Simulation summary

According to r²SCAN, SnBeN2 (space group I-42d) has a u_rms,∥c(Be, 298 K) of 0.075 Å, a r.m.s. amplitude of thermal vibration of Be transverse to the c-axis at T = 298 K of 0.072 Å, a u_rms,∥c(Sn, 298 K) of 0.059 Å, a r.m.s. amplitude of thermal vibration of Sn transverse to the c-axis at T = 298 K of 0.059 Å, a u_rms,∥c(N, 298 K) of 0.066 Å and a r.m.s. amplitude of thermal vibration of N transverse to the c-axis at T = 298 K of 0.065 Å.